Computed values

r2SCAN meta-GGA predicts that Hf2NiPd3Al2 (P3m1) has an imaginary part of the interband dielectric function at 0.5 eV of 34, an imaginary part of the interband dielectric function at 0.75 eV of 27, an imaginary part of the interband dielectric function at 1 eV of 26, an imaginary part of the interband dielectric function at 1.25 eV of 17, an imaginary part of the interband dielectric function at 1.5 eV of 13 and an imaginary part of the interband dielectric function at 2 eV of 8.6. r2SCAN meta-GGA predicts that RhPtP (Pcca) has an imaginary part of the interband dielectric function at 3 eV of 9.8 and an imaginary part of the interband dielectric function at 5 eV of 11. r2SCAN+rVV10 predicts that Na3BaYb2BiSb2 (Amm2) has an imaginary part of the interband dielectric function at 0.5 eV of 3.9, an imaginary part of the interband dielectric function at 0.75 eV of 4.0, an imaginary part of the interband dielectric function at 1 eV of 4.0, an imaginary part of the interband dielectric function at 1.25 eV of 3.1, an imaginary part of the interband dielectric function at 1.5 eV of 2.0 and an imaginary part of the interband dielectric function at 2 eV of 4.9. r2SCAN meta-GGA gives Y2RuZn4 (P4/nmm) an imaginary part of the interband dielectric function at 0.5 eV of 15, an imaginary part of the interband dielectric function at 0.75 eV of 23, an imaginary part of the interband dielectric function at 1 eV of 40, an imaginary part of the interband dielectric function at 1.25 eV of 30, an imaginary part of the interband dielectric function at 1.5 eV of 27 and an imaginary part of the interband dielectric function at 2 eV of 29. r2SCAN meta-GGA predicts that VFe3Ni4 (I4/mmm) has an imaginary part of the interband dielectric function at 0.5 eV of 49, an imaginary part of the interband dielectric function at 0.75 eV of 34, an imaginary part of the interband dielectric function at 1 eV of 30, an imaginary part of the interband dielectric function at 1.25 eV of 35, an imaginary part of the interband dielectric function at 1.5 eV of 42 and an imaginary part of the interband dielectric function at 2 eV of 42. r2SCAN meta-GGA gives BaMg4In2 (R-3m) an imaginary part of the interband dielectric function at 3 eV of 15 and an imaginary part of the interband dielectric function at 5 eV of 1.9. r2SCAN meta-GGA predicts that CaAg4Al8 (I4/mmm) has an imaginary part of the interband dielectric function at 3 eV of 16 and an imaginary part of the interband dielectric function at 5 eV of 3.4. r2SCAN meta-GGA gives Sr2Os3B5 (C2) an imaginary part of the interband dielectric function at 3 eV of 12 and an imaginary part of the interband dielectric function at 5 eV of 9.8.